DFT results

## LiSrBrCl₂ [P2₁/m, no. 11]
r2SCAN+rVV10 shifted to the HSE06 gap results
RI (long-wavelength limit): 1.68
optical permittivity ε_opt: 2.82
n at 589 nm: 1.70
zero-frequency electronic birefringence Δn(0): 0.012
birefringence at 589 nm: 0.012
Abbe no.: 43

## ScCm₂NbO₇ [Imma, no. 74]
DFT-r2SCAN results
distance between the nearest niobium and oxygen atoms: 1.98 Å
distance between the nearest scandium and oxygen atoms: 2.10 Å
Cm–O nearest-neighbor distance: 2.25 Å

## ScWMoO₆ [P3̄1c, no. 163]
r2SCAN+U results
me*: 1.50 m0

## Tb₅Ge₃B [P6₃/mcm, no. 193]
DFT-r2SCAN results
real part ε1 of the complex permittivity for 633 nm light: 3.4
optical dielectric constant (imaginary part, 633 nm): 15

## V₃Co₅ [Cmmm, no. 65]
DFT-r2SCAN results
mean Bader charge on vanadium atoms: 0.95 e
mean Bader charge on cobalt atoms: -0.57 e

## Zr₂CoAu [P4/mmm, no. 123]
DFT-r2SCAN results
L* (CIELAB colour): 73
CIELAB red-green coordinate a*: 0.00
CIELAB b*: 5
chroma C*: 5

## Y₄BiSb₂As [P2/m, no. 10]
r2SCAN+rVV10 results
distance between the nearest yttrium and arsenic atoms: 2.98 Å
distance between the nearest yttrium and antimony atoms: 3.04 Å
distance between the nearest yttrium and bismuth atoms: 3.08 Å

## IrCuZn [C2/m, no. 12]
DFT-r2SCAN results
Drude plasma energy ħΩ_p: 3.91 eV
square root of the mean-square Fermi velocity: 4.61 ×10⁵ m/s
ρλ: 16.1 ×10⁻¹⁶ Ω m²
minimum plasma frequency: 3.41 eV
ħω_p (max): 4.56 eV
ρ × λ (best axis): 12.0 ×10⁻¹⁶ Ω m²

## HfPd₄Zn₂Ga [P4/mmm, no. 123]
DFT-r2SCAN results
occupation n_4s per Ga atom: 1.2
Ga 4s-band center vs. EF (occupied states): -7.49 eV
occupation n_4p per Ga atom: 2.6
Ga 4p-band center vs. EF (occupied states): -3.82 eV

## RbMnVO₄ [P6₃, no. 173]
r2SCAN+U results
shear modulus: 12.6 GPa
Young's modulus of elasticity: 33.6 GPa
Poisson ratio (ν): 0.33
mass per unit volume: 3.42 g/cm3
modulus of hydrostatic compression: 32.5 GPa
universal elastic anisotropy index: 0.08

## SrEuZn₂O₂S₂ [P3m1, no. 156]
DFT-r2SCAN results
E_form: -2.05 eV/atom

## Y2RhCu3 [Fmmm]
DFT-r2SCAN results
electric field gradient Vzz at Rh: 6.34 ×10²¹ V/m²
Rh-site field-gradient asymmetry parameter: 0.72